Simulation summary

Formula	Space group	experimental value	Method	E_f [eV/atom]
lead (Pb)	Fm-3m, No. 225	-	DFT-r2SCAN	0.00
wurtzite zinc selenide	P6_3mc, No. 186	ZnSe (F-43m): formation enthalpy -163.2 kJ/mol (298 K)	DFT-r2SCAN	-0.85
perovskite PdRbF3	-	-	DFT-r2SCAN	-2.14
MnLiSiO4	P2_12_12_1, No. 19	-	DFT-r2SCAN	-2.55
perovskite-type rubidium niobate	Amm2, No. 38	-	DFT-r2SCAN	-2.70
2H-zinc sulfide	-	ZnS (sphalerite, F-43m): formation enthalpy -1.0516 eV/atom (298.15 K)	DFT-r2SCAN	-0.98
indium arsenide (InAs)	-	formation enthalpy -58.6 kJ/mol (298 K)	r2SCAN+rVV10	-0.36
PdKF3	R-3c, No. 167	-	DFT-r2SCAN	-2.13
POCl2F	Cmc21	-	r2SCAN+rVV10	-1.71
ordered Na0.75Li0.25MoO3	Im-3m, No. 229	-	DFT-r2SCAN	-2.17
PdMnLa2O6	P2_1/c, No. 14	-	DFT-r2SCAN	-2.60